Calculated properties

Within GGA-PBE, a neutral H interstitial defect in ordered Hf$_{0.5}$Ti$_{0.5}$Si (No. 26) (supercell size: 32 atoms, reference: pure elements) (remark: doubtful: it includes the strain energy of another functional's geometry) is found to have a formation enthalpy of 0.24 eV. A neutral Te-on-Pb antisite (next to 3 Se and 3 Te) in ordered PbSe$_{0.5}$Te$_{0.5}$ (No. 166) (supercell size: 32 atoms, reference: pure elements) was studied in PET-OMat-S (machine-learned potential), where its formation enthalpy equals 1.78 eV. Within GGA-PBEsol, a neutral Si-on-Co antisite (6-fold site) in Zr$_{4}$Co$_{7}$Si$_{6}$ (No. 229) (supercell size: 34 atoms, reference: pure elements) is found to have a formation enthalpy of 2.89 eV. A neutral Hf-site vacancy in HfTa$_{2}$NbC$_{4}$ (No. 65) (supercell size: 32 atoms, reference: pure elements) was studied in PET-OMAD-S (machine-learned potential), where its formation enthalpy equals 5.89 eV. Within GGA-PBEsol, a neutral Ta vacancy in TaAs2 (C2/m) (36-atom cell, As-rich) is found to have a formation enthalpy of 2.42 eV. A neutral H interstitial defect in B20 PtAl (supercell size: 32 atoms, reference: pure elements) was studied in r²SCAN (remark: doubtful: it includes the strain energy of another functional's geometry), where its formation enthalpy equals 0.82 eV. A neutral Mg-site vacancy in ordered Mg$_{0.5}$Zn$_{0.5}$O (No. 31) (+0.8% biaxial strain in the (001) plane (hexagonal {0001}), 32-atom supercell, referenced to the pure elements) was studied in PBEsol+D3(BJ), where its formation enthalpy equals 8.82 eV. A neutral Ni-site vacancy (site 2 of 3) in V$_{13}$Ni$_{3}$ (No. 123) (32-atom supercell, Ni-rich conditions) was studied in GGA-PBE (remark: doubtful: it includes the strain energy of another functional's geometry), where its formation enthalpy equals 1.95 eV. Within MACE-MPA-0 (machine-learned potential), a neutral Cd-site vacancy (site 1 of 3) in Cd$_{3}$Zn$_{3}$S$_{5}$Se (No. 156) (supercell size: 36 atoms, reference: pure elements) is found to have a formation enthalpy of 3.00 eV. Within PBE+D3(BJ), a neutral Sn-on-S antisite (site 3 of 4) in Sn$_{4}$S$_{4}$Se$_{3}$Te (No. 156) (supercell size: 36 atoms, reference: pure elements) is found to have a formation enthalpy of 1.52 eV. A neutral Ta-site vacancy in Li$_{2}$TaNbO$_{6}$ (No. 146) (supercell size: 40 atoms, reference: pure elements) was studied in PET-OMat-S (machine-learned potential), where its formation enthalpy equals 17.29 eV. A neutral O-site vacancy (next to 2 Ga) in InGa$_{2}$AlO$_{6}$ (No. 8) (supercell size: 30 atoms, reference: pure elements) was studied in GGA-PBE (remark: doubtful: it includes the strain energy of another functional's geometry), where its formation enthalpy equals 3.36 eV. A neutral Pb-on-Sb antisite in PbSb$_{2}$O$_{3}$S$_{3}$ (No. 8) (supercell size: 27 atoms, reference: pure elements) was studied in r²SCAN, where its formation enthalpy equals 2.20 eV. Within DFT-LDA, neutral interstitial Al in ordered Sc$_{0.5}$Al$_{0.5}$N (No. 160) (supercell size: 28 atoms, reference: pure elements) (remark: doubtful: it includes the strain energy of another functional's geometry) is found to have a formation enthalpy of 2.83 eV. A neutral Si vacancy in SrCaSi (Pnma) (24-atom cell, from the pure elements) was studied in MACE-MPA-0+D3(BJ) (machine-learned potential), where its formation enthalpy equals 2.44 eV. Within GGA-PBE, a neutral Zr-site vacancy in zirconium trialuminide (ZrAl$_{3}$) (No. 12) (32-atom supercell, Al-rich conditions) is found to have a formation enthalpy of 0.78 eV. Within GGA-PBE, neutral interstitial N in ordered W$_{0.5}$Mo$_{0.5}$N (No. 44) (supercell size: 32 atoms, reference: pure elements) is found to have a formation enthalpy of 3.59 eV. A neutral In-on-Ga antisite (site 4 of 4) in InGa$_{2}$N$_{3}$ (No. 156) (supercell size: 36 atoms, reference: pure elements) was studied in DFT-LDA (remark: doubtful: it includes the strain energy of another functional's geometry), where its formation enthalpy equals 0.98 eV. Within rev-vdW-DF2, a neutral B vacancy (7-fold site) in alpha-rhombohedral boron (supercell size: 48 atoms, reference: pure elements) (remark: doubtful: it includes the strain energy of another functional's geometry) is found to have a formation enthalpy of 3.08 eV. Within DFT-LDA, a neutral Te-on-Mo antisite in ordered W$_{0.5}$Mo$_{0.5}$Te$_{2}$ (No. 187) (supercell size: 24 atoms, reference: pure elements) (remark: doubtful: it includes the strain energy of another functional's geometry) is found to have a formation enthalpy of 2.52 eV. A neutral In-site vacancy (4-fold site) in brownmillerite barium indate (supercell size: 36 atoms, reference: pure elements) was studied in SevenNet-l3i5 (machine-learned potential), where its formation enthalpy equals 6.11 eV. A neutral As-site vacancy in Mg$_{3}$AsSb (No. 25) (supercell size: 30 atoms, reference: pure elements) was studied in LAK (remark: doubtful: it includes the strain energy of another functional's geometry), where its formation enthalpy equals 3.63 eV. A neutral Rb-site vacancy in RbWN$_{2}$F (No. 123) (supercell size: 30 atoms, reference: pure elements) was studied in GGA-PBE, where its formation enthalpy equals 1.93 eV. Within SCAN, a neutral C-site vacancy (next to 1 Si and 3 Zr) in ZrSiC$_{2}$ (No. 156) (supercell size: 32 atoms, reference: pure elements) (remark: doubtful: it includes the strain energy of another functional's geometry) is found to have a formation enthalpy of 1.44 eV. A neutral Se-on-S antisite (next to 3 Zr) in ZrSnS$_{2}$Se$_{2}$ (No. 156) (supercell size: 24 atoms, reference: pure elements) was studied in PET-OMat-S+D3(BJ) (machine-learned potential), where its formation enthalpy equals 0.48 eV. Within PET-OMat-S (machine-learned potential), a neutral Rh-on-Pt antisite in RhPtAl2 (P4/mmm) (under -2.25% of biaxial strain in the (001) plane, 32-atom cell, from the pure elements) is found to have a formation enthalpy of -0.23 eV. Within GGA-PBEsol, a neutral Al-on-Pt antisite in RuCo$_{2}$PtAl$_{4}$ (No. 65) (-1.5% biaxial strain in the (001) plane ({100} in the parent tetragonal cell), 32-atom supercell, referenced to the pure elements) is found to have a formation enthalpy of 2.03 eV. Within r²SCAN, a neutral N-site vacancy in TaNbCN (No. 25) (supercell size: 32 atoms, reference: pure elements) is found to have a formation enthalpy of 3.65 eV. A neutral Si-site vacancy in Ti$_{2}$Pt$_{2}$GeSi (No. 160) (supercell size: 24 atoms, reference: pure elements) was studied in GGA-PBE (remark: doubtful: it includes the strain energy of another functional's geometry), where its formation enthalpy equals 3.84 eV. Within GGA-PBEsol, a neutral Ni-on-Zn antisite in Ni2ZnGe (Fm-3m) (32-atom cell, from the pure elements) is found to have a formation enthalpy of 0.00 eV. A neutral O-site vacancy in rock-salt barium oxide (No. 225) (32-atom supercell, Ba-rich conditions) was studied in PBE+D4 (remark: doubtful: it includes the strain energy of another functional's geometry), where its formation enthalpy equals 0.69 eV. Neutral interstitial S in NbSnS$_{4}$ (No. 10) (supercell size: 24 atoms, reference: pure elements) was studied in GGA-PBE (remark: doubtful: it includes the strain energy of another functional's geometry), where its formation enthalpy equals 1.59 eV.